First-principles data

Cu2IO6 in C2
functional: r2SCAN+rVV10
E_form: -0.47 eV atom⁻¹